Within ωB97M-V/SMD//B3LYP-D4, F⁻-assisted H2O2 oxidation of the Si–H bond in SiF3-H in water (multi-step oxidation pathway, 3 extra explicit waters, 1 mol L⁻¹ pre-associated etchant) (remark: this method missed its lab check; no saddle was found, so a constrained structure stands in for it) is found to have a Gibbs energy of the first transition state relative to the separated reactants (Si-O forms, 25 °C) of 21.1 kJ/mol.

Within vdW-DF2, dicobalt hexacarbonyl tert-butylacetylene adsorbed on bare TiN(111), ending in Ti (coverage 0.68 × 10¹⁴ cm⁻², molecular state) (remark: the same calculation in r2SCAN+rVV10 missed its lab check; partly dissociated, with a bond stretched by over 18%; at best metastable, as a reacted form is lower in r2SCAN+rVV10) is found to have an adsorption energy (negative if bound) of -10.26 eV.

an O vacancy near the interface of SiO2 on Si3N4 (model 2) (5.4 Å into the amorphous SiO2 from interface 1, at a site bonded to 2 Si, Fermi level at the VBM of amorphous Si3N4, against O2 molecules) was studied in HISS (remark: one site in one model; its rebonding leaves an atom further out short of a bond; not checked against measurements), where its formation energy (charge +2) equals 3.99 eV.

Within RPBE on rescaled r²SCAN geometries, a pair of Ti atoms, each substituting for Co, in Co (space group Fm-3m) (FM pair in a 108-site supercell, 4.98 Å apart, on sites 4.97 Å apart, 1 host neighbour(s) in common) (remark: the same calculation in r2SCAN missed its lab check on indium's pairs in Cu and Ag) is found to have a binding energy (positive if they attract) of 0.027 eV.

Within r²SCAN with HSE06 band edges, Mo at an interstitial site in ordered Mg0.125Zn0.875Se (space group F-43m) (ordered alloy, under the most favorable growth conditions for the defect, Δμ_Mo = 0 eV relative to the elemental phase) (remark: a lower state may be missing; not checked against measurements) is found to have a formation energy with Fermi level at valence band top (charge +2) of 1.26 eV, a formation energy with Fermi level at valence band top (charge +1) of 2.64 eV, a formation energy with Fermi level at valence band top (charge 0) of 4.80 eV and a formation energy with Fermi level in mid gap of 3.75 eV.

a short-circuited Mo(110)/Hf0.5Zr0.5O2(001)/Mo(110) capacitor with a polar Pca2_1 film (8 cation planes thick, ordered alloy, bcc Mo strained to fit the film, abrupt single-domain model, polarization counted from cubic fluorite, with Nb in place of the metal of the electrode's first plane at its top interface, polarized away from the top interface, at the interface that the polarization points away from) was studied in r²SCAN+rVV10 (remark: not checked against measurements), where its distance from the film's outermost cations to the electrode's first plane equals 2.93 Å, its buckling of the electrode's first plane equals 0.21 Å, its Bader charge of the nearer half of the electrode equals 4.80 e/nm², its mean Bader charge of the film's outermost O equals -1.34 e and its greatest height of the film's O beyond its outermost cations equals 1.66 Å.

Within HSE, interstitial H near the interface of Si3N4 with GaN of either polarity (interface 2: Si3N4 on the (000-1) N-terminated face of GaN, site 2.5 Å into the GaN, bonded to 1 N at q = +1, to 2 Ga at q = -1) (remark: one site in one model; this method missed its lab check; includes rebonding) is found to have a mass-weighted displacement ΔQ between the charge states (+1/-1) of 5.0 amu^½ Å.

Within HSE06 on r²SCAN geometries, a Ga atom (bonded to 5 O; 3.34 Å from the defect) at an O vacancy (charge +2; the missing O was bonded to 2 Ga and 1 Zn; nearest metals Zn at 2.2 Å, Ga at 2.4 Å, Ga at 2.9 Å, Zn at 3.3 Å and Ga at 3.3 Å) in amorphous gallium-zinc oxide (5:1 Ga:Zn) (remark: such values missed their lab check; a learned potential made the glass; includes a lasting rearrangement of the glass) is found to have a quadrupole coupling C_Q of ⁷¹Ga of -7.7 MHz.

A substitutional Zn dopant complexed with a substitutional Zn dopant in diamond cubic Si (space group Fd-3m) (net magnetization 1 μB (q = -1), 0 μB (q = -2)) was studied in HISS (remark: from an extrapolated curve; such barriers missed their lab check, and real ones can be far lower), where its classical capture barrier from the configuration-coordinate curves (hole capture at charge -2) equals 2.10 eV.

Within RPBE//r²SCAN+rVV10, the ligand transfer F* + TiCl4 → Cl* + TiFCl3, which hands Cl to the added Zn atom (originally bonded to 5 F) on ZnF2(110) carrying one additional ZnF2 formula unit (1.65 nm² surface cell) (remark: not checked against measurements) is found to have an adsorption energy before reaction (negative if bound) of -0.47 eV, a reaction energy (from the separated reactants to the adsorbed products, before desorption) of -0.47 eV and a reaction energy (from the separated reactants to the separated products, in the surface's lowest form found) of -0.58 eV.

Within transition-state theory on HSE06-D3(BJ)//r²SCAN+rVV10, the reaction O-ZrI3* + NH3 → O-ZrI2(NH2)* + HI (co-reactant's ligand exchange; following O-H* + ZrI4 → O-ZrI3* + HI; the grafted Zr is bonded to one O and one OH of the surface) on α-cristobalite SiO2(101) slab with 4.9 single Si–OH groups per square nanometer of surface (1.63 nm² supercell) (remark: r2SCAN+rVV10 missed its lab check on barriers; the products lie above the transition state) is found to have a log10 of the rate of crossing the barrier in s⁻¹ (from the gas at 1 Torr, per free site, 300 °C) of -3.0, a log10 of the rate of crossing the barrier in s⁻¹ (from the gas at 1 Torr, per free site, 400 °C) of -2.3, a log10 of the rate constant of crossing the barrier in s⁻¹ (from the adsorbed state, 100 °C) of -8.8, a log10 of the rate constant of crossing the barrier in s⁻¹ (from the adsorbed state, 200 °C) of -4.3, a log10 of the rate constant of crossing the barrier in s⁻¹ (from the adsorbed state, 300 °C) of -1.3 and a log10 of the rate constant of crossing the barrier in s⁻¹ (from the adsorbed state, 400 °C) of 0.8.

Within PBEsol on HSE06 geometries, a substitutional F impurity at the O site complexed with a substitutional Y impurity at the Hf site in baddeleyite-type HfO2 (charge +1, spin 1/2, on the O site with 3 Hf at a mean 2.08 Å, about C1 symmetry, nucleus: O with 2 Hf at 2.13 to 2.15 Å and 1 Y at 2.40 Å, with the most spin) is found to have an isotropic ¹⁷O hyperfine coupling a of -19.2 MHz, an axial ¹⁷O hyperfine coupling b (A∥ = a + 2b) of -66.4 MHz, a quadrupole coupling eQVzz/h of ¹⁷O of -7.39 MHz and a net spin on the atom (in its Voronoi cell) of 0.454 electrons.

the Ag_Al substitutional defect at the (112) symmetric [1-10]-tilt grain boundary in θ-CuAl2 (most open Al substitutional site, solute coverage 1/0.83 nm⁻²) was studied in r²SCAN (remark: not checked against measurements), where its segregation energy from a substitutional site in bulk CuAl2 (negative if bound) equals -0.41 eV.

An O atom (bonded to 1 In, 1 Ga and 2 Zn at 1.86 to 2.25 Å) in non-crystalline In–Ga–Zn oxide with [In]:[Ga]:[Zn] = 5:1:6 (no defects, quench #7) was studied in r²SCAN with semicore states (remark: such values missed their lab check; a learned potential made the glass; the sign means little, as η is near 1), where its quadrupole coupling C_Q of ¹⁷O equals 3.77 MHz.

A Si atom (bonded to 3 C and N; one of 2 alike) of intact adsorbed SiMe3(NHSiMe3) on NiSi(010) (clean surface, Pnma indexing, b = shortest axis) (θ = 0.44 nm⁻²) was studied in r²SCAN on r²SCAN+rVV10 geometries (remark: the thin slab distorts; the surface is metastable, as it has a lower form; at best metastable, as a reacted form is lower), where its Bader charge of Si (ground state) equals 2.81 e, its Bader charge of Si (with the core hole, counting its charge) equals 2.00 e, its adsorbate's gain of Bader electrons with the core hole (which overstates the charge transfer) equals 0.32 and its range of the initial-state Si 2p3/2 shifts over the like atoms (highest less lowest) equals 0.07 eV.

Within r²SCAN, a hydroxyl's O at an O vacancy holding two H (charge +2) in non-crystalline In–Ga–Zn oxide with [In]:[Ga]:[Zn] = 3:1:2 (remark: such values missed their lab check; a learned potential made the glass; some sites include a lasting rearrangement of the glass) is found to have a size of the quadrupole coupling C_Q of ¹⁷O (mean over 7 sites) of 5.20 MHz, a size of the quadrupole coupling C_Q of ¹⁷O (lowest of 7 sites) of 3.10 MHz, a size of the quadrupole coupling C_Q of ¹⁷O (highest of 7 sites) of 6.57 MHz and a scatter (1σ) of the size of the quadrupole coupling C_Q of ¹⁷O (over 7 sites) of 1.24 MHz.